m-HfO2, fluorine-indium pair (F_O–In_Hf), -1 charge state, spin-1/2, at the O site with 3 Hf neighbors at an average distance of 2.08 Å, near-C1 symmetry by DFT-HSE06 (remark: this charge is never the stable one) -> net spin on all the F atoms 0.06 electrons, net spin on all the Hf atoms 0.14 electrons, net spin on all the In atoms 0.41 electrons, net spin on all the O atoms 0.39 electrons
m-ZrO2, nitrogen-fluorine pair (N_O–F_i), -1 charge state, spin-1/2, at the O site with 3 Zr neighbors at an average distance of 2.09 Å, near-C1 symmetry by DFT-HSE06 (remark: this charge is never the stable one) -> net spin on all the F atoms 0.08 electrons, net spin on all the N atoms 0.80 electrons, net spin on all the O atoms 0.12 electrons, net spin on all the Zr atoms 0.00 electrons